First-principles data

At the vdW-DF-cx level, lead ruthenium iron oxide (Pb3RuFe2O9) (P4/mmm) (remark: doubtful: it includes the strain energy of another functional's geometry) shows an E_form of -1.40 eV/atom.